Au₇AgHf (Fmm2); MACE-MPA-0 (machine-learned potential) (remark: doubtful: the cell and its end members may not have kept one structure); excess enthalpy over a mechanical mixture of I4/mmm HfAu₈ and I4/mmm HfAg₈ -20.55 meV/atom
Cu₄Ti₃Si₂ (101̄0) (P6̄2m), film thickness 20.9 Å; DFT (LDA); WF 3.95 eV
Sb₄S₃SeTe₂ (R3m), I incorporated on the S sublattice (site 2 of 3), 16.7% I doping; r2SCAN+D3(BJ) (remark: doubtful); total magnetic moment per cell 0.389 μ_B; highest spin moment of any atom 0.084 μ_B
AgCo₂Ru (112̄0) (P3m1), film thickness 7.9 Å; DFT-r2SCAN; WF 4.24 eV
As₂Se₃ (C2/m), Sc incorporated on the As sublattice (6-fold site), site fraction 1/12; MACE-MPA-0+D3(BJ) (machine-learned potential); substitutional energy -3.89 eV
L12 Pd₃Ti, Cd incorporated on the Pd sublattice, site fraction 1/24; DFT-r2SCAN; a-axis length 3.908 Å; average distance from the dopant site to its 12 nearest neighbors 2.810 Å; volumetric strain based on volume per atom 1.156 %
Y3ScGe8 (C222); DFT-HSE06; calculated band-gap energy 0.00 eV
CoCu8 (I4/mmm), (100) surface, 11.3 Å film; EAM (force field); E_surf 1.74 J m⁻²